Simulation summary

Task: estimate the r2SCAN on HSE06 geometries result for a Ge-for-Al substitution paired with an Y-for-Al substitution (GeAl–YAl) in AlN (charge 0, spin 1/2, about C1 symmetry, nucleus: N with 3 Al at 1.87 to 1.91 Å and 1 Ge at 1.96 Å, 1.96 Å from the atom with the most spin) (remark: this charge is never the stable one; in a test radical the isotropic part was over 25% off the all-electron value).
Answer: ¹⁴N Fermi contact hyperfine constant 58.7 MHz and ¹⁴N anisotropic hyperfine constant b (A∥ = a + 2b) 4.73 MHz

Q: What does HSE06 on r2SCAN geometries give for an O atom (bonded to 1 Ga and 3 Zn; 3.12 Å from the defect) at an O vacancy with one H 4.0 Å away (charge -1; as H on metal; the missing O was bonded to 1 Ga and 2 Zn; the metals nearest to the vacant site are Zn at 1.4 Å, Zn at 1.7 Å, Ga at 2.1 Å, Ga at 3.1 Å and Zn at 3.2 Å) in a-GaZnO (Ga:Zn = 1:2) (remark: such values missed their lab check; a learned potential made the glass; metals trap two of the electrons, and in HSE06 such forms are almost never as stable as charge +1)?
A: The ¹⁷O quadrupole coupling constant (C_Q) is -2.81 MHz.

Q: What does r²SCAN give for GaN (space group P6_3mc) doped with 6.1×10²⁰ cm⁻³ of Al replacing 1.39% of the Ga atoms (regularly spaced neutral dopants, constrained to the pristine r2SCAN cell, no SO coupling) (remark: not checked against measurements)?
A: The rms electron–impurity matrix element times supercell volume at momentum transfer 0.40 Å⁻¹, 0.65 eV from the band edge is 23 eV Å³.

Q: What does r2SCAN+rVV10 give for a two-layer HfSSe-on-GaSe stack in AbbA CbA order, Se-Hf-S from the bottom within HfSSe (stacking listed bottom to top, anions in uppercase, layers strained to a common in-plane lattice constant) (remark: not checked against measurements)?
A: The valence band maximum with respect to the top-side vacuum level, at 0.17 of the Γ→K distance is -5.935 eV, the contribution of layer 1 from the bottom to the valence band maximum is 85 %, the contribution of layer 2 from the bottom to the valence band maximum is 15 %, the CBM energy at the M point referenced to the top-surface vacuum level is -4.942 eV, the fraction of the CBM state localized on layer 1 from the bottom is 1 % and the fraction of the CBM state localized on layer 2 from the bottom is 99 %.

Task: estimate the HSE06 result for a B-for-Si substitution paired with a N monovacancy (BSi–VN) in beta-Si3N4 (N sublattice position coordinated by 3 Si atoms, mean separation 1.73 Å, total spin magnetization 1 μB (charge state +1), 0 μB (charge state 0)) (remark: one charge is never the lowest (negative U); such values missed their lab check).
Answer: effective vibrational quantum ħΩ at charge +1 along the generalized coordinate Q between charge states +1 and 0 34 meV, Franck–Condon shift d_FC in charge state 0, from the geometry of charge state +1 1.71 eV, electron–phonon coupling strength (Huang–Rhys factor) in charge state 0, from the geometry of charge state +1 34, effective vibrational quantum ħΩ at charge 0 along the generalized coordinate Q between charge states +1 and 0 47 meV and full width at half maximum of the emission band at 0 K for electron capture at charge +1 0.67 eV

Task: estimate the TASK on r2SCAN geometries result for Ge (Fd-3m) doped with 1.56 at.% substitutional O (6.8×10²⁰ cm⁻³) (periodic array of neutral dopants, at the undoped r2SCAN lattice, site symmetry mm2, no spin-orbit coupling, conduction band edge taken at L) (remark: not checked against measurements; another form is close in energy, and other methods may prefer it; its carriers are neither clearly free nor bound).
Answer: shift with doping of the lowest-lying state of the split conduction band minimum (CBM) -0.185 eV, unfolding weight of the lowest-energy CBM sublevel 16 %, conduction band edge shift ΔE_c on doping (second-lowest split level) -0.016 eV, unfolded spectral weight of the second-lowest component of the split conduction band minimum 10 %, shift ΔE of the third-lowest CBM-derived level upon doping 0.076 eV and percentage spectral weight of the third-lowest split CBM level 24 %

Q: What does LDA give for polar o-HfO2 with 6.25% of the cations replaced by Gd and 1.56% of the O sites left vacant as compensation (coherent with the (111) plane of the polar phase at +2% biaxial strain, in its own most stable orientation, one SQS supercell (Hf30Gd2O63)) (remark: not checked against measurements)?
A: The relative energy with respect to the ferroelectric Pca2_1 film is 0.0 meV per formula unit.

Q: What does rev-vdW-DF2 give for the band of the Hf-O stretch of OH bonded to two Hf (mixed with the bend of OH bonded to two Hf; the higher in wavenumber of 2 such; one mode per cell) at the reacting site after the step O-H* + HfBr4 → O-HfBr3* + HBr on hydroxylated m-HfO2(-111) with 2.3 terminal and 2.3 bridging OH groups per nm² (cell area 1.3 nm²) (remark: not checked against measurements; the product may have lower forms; less sure, as it couples to atoms that were held)?
A: The infrared intensity I_⊥ (per cell, field perpendicular to the surface plane) is 0.2 km/mol.

Q: What does transition-state theory on PBEsol give for one Bi adatom at the A step of Hf(0001), the step with a square microfacet (remark: the same calculation in r2SCAN+rVV10 missed its lab check on barriers)?
A: The Γ_hop per path for step descent at 25 °C is 0.20 s⁻¹, the Γ_hop per path for step descent at 100 °C is 71 s⁻¹, the Γ_hop per path for step descent at 250 °C is 57000 s⁻¹ and the Γ_hop per path for step descent at 400 °C is 2.3e+06 s⁻¹.

Task: estimate the transition-state theory with Eckart tunneling on ωB97M-V//ωB97X-D3(BJ) result for the gas-phase proton-transfer reaction MoF6 + CH3SH → Mo(CH3S)F5 + HF (remark: this method missed its lab check on rates).
Answer: log10 k at 100 °C (high-pressure limit, k in cm³ molecule⁻¹ s⁻¹) -23.7, log10 k at 200 °C (high-pressure limit, k in cm³ molecule⁻¹ s⁻¹) -21.7, log10 k at 300 °C (high-pressure limit, k in cm³ molecule⁻¹ s⁻¹) -20.4 and log10 k at 400 °C (high-pressure limit, k in cm³ molecule⁻¹ s⁻¹) -19.4

Task: estimate the PBEsol on rescaled r2SCAN geometries result for Br trapped at a vacancy of N in Ta2N (P-31m) (the lowest of the inequivalent N sites, Br next to 6 Ta and 3 N, including the vacancy's formation, Br taken from Br2 gas, removed N referred to the pure element) (remark: not checked against measurements).
Answer: E_sol (no ZPE) 8.37 eV and solution energy E_sol with r²SCAN ZPE 8.41 eV

Q: What does rev-vdW-DF2 give for the step Ru(acac)2(CO)2* → Ru(acac)2(CO)* + CO* on the (0001) face of ruthenium precovered by 12.6 Si atoms per nm² (1.59 nm² cell, acac: acetylacetonate) (remark: the layer has a lower arrangement that the search missed; the search may have missed a lower arrangement of the layer; DFT didn't follow the whole path)?
A: The ZPE correction to the forward barrier is -0.04 eV.

Q: What does HISS give for a Si-for-As substitution paired with a Ga monovacancy (SiAs–VGa) in GaAs (total magnetic moment 0 μB for q = 0 and 1 μB for q = -1) (remark: it has rearranged away from the named sites; the same atoms are lower as another defect; one charge is never the lowest (negative U); one vibration describes it poorly; from an extrapolated curve; such values missed their lab check)?
A: The electron–phonon coupling strength (Huang–Rhys factor) in charge state 0, from the geometry of charge state -1 is 42.

Task: estimate the rev-vdW-DF2 result for the reaction Ni(iPr-amd)2* → Ni(CH3CH(CH3)NC(CH3)NC(CH3)CH3)(iPr-amd)* + H* on Al/Ni-terminated NiAl(110) precovered with 12.2 Al per nm² (1.64 nm² cell, iPr-amd: N,N'-diisopropylacetamidinate) (remark: this method missed its lab check on clean surfaces' barriers; the surface itself rearranges).
Answer: forward activation barrier from the adsorbed reactant 0.86 eV and transition-state energy relative to the gas-phase reactant -2.62 eV

Q: What does RPBE//r2SCAN+rVV10 give for a restructured, hydroxylated tetragonal-phase SrTiO3(001) slab, SrO-terminated, with OH bridging pairs of Sr and lattice OH, 5.0 OH per square nanometre swapped for F (1.21 nm² surface cell)?
A: The vacuum-level shift ΔE_vac from the unmodified surface, with the slab-interior potential as reference is 1.28 eV.

Task: estimate the transition-state theory on rev-vdW-DF2 on r2SCAN+rVV10 geometries result for one N2 molecule in a-HfAl2O5 (remark: not checked against measurements; a learned potential made the glass; for the intact gas, which may also react with the glass; uncertain by an order of magnitude or more; a real film may be far more permeable; in some cells the gas is partly an ion, which semilocal DFT favours, or one of the path's saddles is unconfirmed, so the barrier may be too low, or a lower path may be missing, or the gas reacts beyond the saddle).
Answer: log10 permeability in mol/(m s Pa) at 25 °C (dilute-gas limit, median of 5 cells) -96.4, log10 permeability in mol/(m s Pa) at 200 °C (dilute-gas limit, median of 5 cells) -66.7 and log10 permeability in mol/(m s Pa) at 400 °C (dilute-gas limit, median of 5 cells) -51.7

Task: estimate the HSE06 on r2SCAN+rVV10 geometries result for NaCl-type ZnS with Mg substituting 8.33% of the cations (cell and ions relaxed to zero stress, single Zn44Mg4S48 SQS cell) (remark: not checked against measurements).
Answer: valence band edge relative to the wurtzite VBM, with levels aligned at the anions 0.15 eV and CBO with respect to the wurtzite phase (anion-aligned, positive if higher than in wurtzite) -2.13 eV

Q: What does r2SCAN+rVV10 give for an isolated Au adatom on monolayer-H-covered diamond(111), one H bonded to each top C atom?
A: The distance to the closest H atom at the energetically most favorable site is 2.26 Å, the adsorption height at the most stable site, measured from the clean surface's topmost atom is 1.77 Å, the Bader charge q in the most favorable site is -0.16 e and the adatom local spin magnetic moment, magnitude, by Hirshfeld analysis at the energetically most favourable site is 0.72 μB.

Task: estimate the LAK on r2SCAN geometries result for Ge-doped InGaZnO4 (R3m, 4% of In sites, 4.9×10²⁰ cm⁻³) (gallium and zinc occupying different crystal layers, neutral dopant superlattice, r2SCAN cell parameters of the undoped host, SOC excluded) (remark: not checked against measurements).
Answer: band velocity at the Fermi surface normalized to the undoped band's (corrected for the dopant array's band folding) 0.99, unfolded spectral weight at the Fermi wave vector k_F 98 %, Ge-derived fraction of the band at the Fermi level E_F 1.7 % and site-projected band weight at the Fermi surface (replaced atom, before doping) 1.1 %

Task: estimate the r2SCAN+rVV10 result for HfO2:Er (6.25 cat%) in the monoclinic P21/c phase with compensating V_O on 1.56% of sites (coherent with the (111) plane of the polar phase at +2% biaxial strain, in its own most stable orientation, one SQS supercell (Hf30Er2O63)) (remark: not checked against measurements).
Answer: relative energy with respect to the ferroelectric Pca2_1 film -1.7 meV per formula unit

Task: estimate the rev-vdW-DF2 result for SiH3 adsorbed on the Cp-precovered, Co/Si-terminated CoSi(100) surface (1.9 Cp/nm²) (surface cell area 1.56 nm²).
Answer: net Bader charge of the adsorbate 0.03 e, Δφ on adsorption 0.03 eV and highest harmonic wavenumber of the adsorbate 2059 cm-1

Task: estimate the GGA-PBEsol result for the band of the Si-O stretch of O bonded to Hf and Si (mixed with the Hf-O stretch of O bonded to Hf and Si; one mode per cell) at the reacting site before the step O-HfBr3* + H2O → O-HfBr2(OH)* + HBr (earlier: HfBr4 binds at O-H and loses Br as HBr) on hydroxylated α-cristobalite SiO2(101) (single silanols, 4.9 OH/nm²) (cell area 1.6 nm²) (remark: not checked against measurements; rough, from few k-points).
Answer: I_IR per cell (in-plane, x + y) 240 km/mol

Q: What does HSE06 give for a Cu interstitial defect (Cu_i) in hafnon (HfSiO4) (μ_i = μ_i(pure element) for every species) (remark: a lower state may be missing; not checked against measurements)?
A: The formation energy with the Fermi level at midgap is 3.27 eV, the favoured charge state with the Fermi energy at the middle of the band gap is 1 e, the charge-state +2 formation energy (E_F at the VB maximum) is -2.51 eV, the charge-state +1 formation energy (E_F at the VB maximum) is -0.36 eV and the charge-state -1 formation energy (E_F at the VB maximum) is 11.24 eV.

Q: What does harmonic transition-state theory on RPBE//rev-vdW-DF2 give for the reaction Al(N(CH3)2)2(Me-amd)* → Al(N(CH3)2)2* + Me-amd* on Al/Cu-terminated η2-CuAl(001) (axes b < c < a) (Me-amd: N,N'-dimethylacetamidinate) (remark: the barrier may be too low, as DFT didn't follow the whole path)?
A: The lg(k_fwd/s⁻¹) at 200 °C is 6.2, the lg(k_fwd/s⁻¹) at 300 °C is 7.7, the lg(k_fwd/s⁻¹) at 400 °C is 8.7, the log10 of the site-normalized backward rate constant in s⁻¹ at unit coverages, 300 °C is 0.8 and the reactive sticking coefficient at 300 °C (log10) is -8.4.